At the SCAN level, LiH (space group Fm-3m) shows a Poisson's ratio (Hill average) of 0.072, a longitudinal speed of sound in a polycrystal of 10.74 km/s, a transverse speed of sound in a polycrystal of 7.295 km/s and an elastic Debye temperature of 1179 K. Measurements on LiH (Fm-3m) find a Poisson's ratio of 0.086 (polycrystal, 298 K, 7Li isotope, ultrasound), a longitudinal speed of sound of 10.67 km/s (polycrystal, 298 K, 6Li isotope, ultrasound), a transverse speed of sound of 6.75 km/s (polycrystal, 298 K, 7Li isotope, ultrasound) and a Debye temperature of 1190 K (calorimetric, 7Li isotope, low-temperature value).